Within r2SCAN, C diffusion along the Σ3 (110) twist grain boundary in bcc Mo (remark: this method missed its lab check) is found to have an activation energy including any defect formation (along [1-12]) of 1.89 eV, an activation energy including any defect formation (along [1-1-1]) of 2.05 eV, an activation energy in the easiest direction minus the bulk's of 0.57 eV and an activation energy in the easiest direction minus the bulk's, plus the segregation energy of -0.69 eV.
Cl diffusion along the Σ11 (332)[1-10] symmetric tilt grain boundary in fcc Cu was studied in RPBE (remark: the same calculation in r2SCAN missed its lab check), where its activation energy including any defect formation (along [1-10]) equals 0.74 eV, its activation energy including any defect formation (along [11-3]) equals 1.31 eV, its activation energy in the easiest direction minus the bulk's equals -0.51 eV and its activation energy in the easiest direction minus the bulk's, plus the segregation energy equals -1.33 eV.